Simulation summary

NiAu4Cu5 (P4/mmm, #123) was studied in PET-OMat-S (machine-learned potential), where its minimum optical phonon frequency ω_min at the Γ point (imaginary modes negative) equals 41.03 cm⁻¹.
SrCuMnTe3 (P21/m, #11) was studied in MACE-MPA-0 (machine-learned potential), where its minimum optical phonon frequency ω_min at the Γ point (imaginary modes negative) equals 30.54 cm⁻¹.
Within PET-OMat-S (machine-learned potential), Fe8Zn (I4/mmm, #139) is found to have a minimum optical phonon frequency ω_min at the Γ point (imaginary modes negative) of 101.5 cm⁻¹.
Ti2CrCo (Fm-3m, #225) was studied in GGA-PBEsol, where its minimum optical phonon frequency ω_min at the Γ point (imaginary modes negative) equals 234.2 cm⁻¹.
Ti2In (P63/mmc, #194) was studied in SevenNet-0 (machine-learned potential), where its minimum optical phonon frequency ω_min at the Γ point (imaginary modes negative) equals 30.62 cm⁻¹.
Ca4Mg3 (R-3) was studied in GGA-PBEsol, where its minimum optical phonon frequency ω_min at the Γ point (imaginary modes negative) equals 61.62 cm⁻¹.
Ru4RhAl5 (P4/m, #83) was studied in SevenNet-l3i5 (machine-learned potential), where its minimum optical phonon frequency ω_min at the Γ point (imaginary modes negative) equals 96.24 cm⁻¹.
Within GGA-PBEsol, PtGaSi (P4/nmm, #129) is found to have a minimum optical phonon frequency ω_min at the Γ point (imaginary modes negative) of 93.10 cm⁻¹.
Within MACE-MPA-0 (machine-learned potential), CaZrIr2Al (I-4m2, #119) is found to have a minimum optical phonon frequency ω_min at the Γ point (imaginary modes negative) of 82.10 cm⁻¹.
Within MACE-MPA-0 (machine-learned potential), TiNi5Cu2 (I4/mmm, #139) is found to have a minimum optical phonon frequency ω_min at the Γ point (imaginary modes negative) of 132.7 cm⁻¹.
Hf5TaC6 (C2/m, #12) was studied in GGA-PBEsol, where its minimum optical phonon frequency ω_min at the Γ point (imaginary modes negative) equals 133.1 cm⁻¹.
Pt6Cu5Al (Cmmm, #65) was studied in EAM (force field) (remark: doubtful: it relaxed to a cell whose proportions differ from the given one's by over 8%), where its minimum optical phonon frequency ω_min at the Γ point (imaginary modes negative) equals 75.40 cm⁻¹.
CoS2Cl2 (C2/m) was studied in GGA-PBEsol, where its minimum optical phonon frequency ω_min at the Γ point (imaginary modes negative) equals 42.88 cm⁻¹.
Within PET-OMat-S (machine-learned potential), Ca4La (R-3m, #166) is found to have a minimum optical phonon frequency ω_min at the Γ point (imaginary modes negative) of 32.83 cm⁻¹.
Rh2Ga2Ge (P-3m1, #164) was studied in GGA-PBEsol, where its minimum optical phonon frequency ω_min at the Γ point (imaginary modes negative) equals 122.2 cm⁻¹.
MgAg3Zn3 (P63/m, #176) was studied in GGA-PBEsol, where its minimum optical phonon frequency ω_min at the Γ point (imaginary modes negative) equals 70.85 cm⁻¹.
Ag2GaAl4 (R-3m) was studied in GGA-PBEsol, where its minimum optical phonon frequency ω_min at the Γ point (imaginary modes negative) equals 55.34 cm⁻¹.
TaNb4Se2S2 (C2/m) was studied in GGA-PBEsol, where its minimum optical phonon frequency ω_min at the Γ point (imaginary modes negative) equals 110.8 cm⁻¹.
Ba2MgF6 (I4/mmm) was studied in GGA-PBEsol, where its minimum optical phonon frequency ω_min at the Γ point (imaginary modes negative) equals 74.77 cm⁻¹.
TaZn8 (I4/mmm, #139) was studied in PET-OMat-S (machine-learned potential), where its minimum optical phonon frequency ω_min at the Γ point (imaginary modes negative) equals 69.61 cm⁻¹.
TaRh8 (I4/mmm, #139) was studied in PET-OMat-S (machine-learned potential), where its minimum optical phonon frequency ω_min at the Γ point (imaginary modes negative) equals 118.3 cm⁻¹.
Ba2AgCu (R3m) was studied in PET-OMat-S (machine-learned potential), where its minimum optical phonon frequency ω_min at the Γ point (imaginary modes negative) equals 50.57 cm⁻¹.
Within EAM (force field), Ta5Mo (Cmmm, #65) is found to have a minimum optical phonon frequency ω_min at the Γ point (imaginary modes negative) of 69.76 cm⁻¹.
TaNbWMo (P4mm, #99) was studied in MACE-MPA-0 (machine-learned potential), where its minimum optical phonon frequency ω_min at the Γ point (imaginary modes negative) equals 120.9 cm⁻¹.